Calculated properties

[PBE] YScIn2N4 (Pm): theoretical largest gap near EF = 1.233 eV, theoretical HOMO-LUMO gap = 1.233 eV
[LDA] ordered MoS0.75Te1.25 (Pm, #6) (remark: doubtful: it includes the strain energy of another functional's geometry): E_form = -0.42 eV/atom
[vdW-DF-C09] BiSb3Se6 (R3m) (remark: doubtful: it includes the strain energy of another functional's geometry): E_form = -0.32 eV/atom
[HSE06@PBE] 1T-HfSe2 (P-3m1, #164): theoretical E_gap = 1.02 eV; vs observed: band gap = 1.13 eV (CdI2 type, indirect, optical absorption)
[rev-vdW-DF2] S6Sn2Zr (C2/m, #12), two-dimensional crystal, number of layers: 1: ionization potential = 6.78 eV
[HSE06@PBE] SnSi4C5 (R3m), neutral Sn-on-Si antisite (site 1 of 4), 40-atom cell: theoretical largest gap near EF = 1.602 eV, theoretical HOMO-LUMO gap = 1.602 eV
[r2SCAN] In2GaAlSeS5 (P1): CBM effective mass = 0.12 m₀
[HSE06] ordered Mg0.75Zn0.25O (R-3m, #166), (11-20) facet, slab thickness = 4.5 Å: theoretical E_gap = 2.08 eV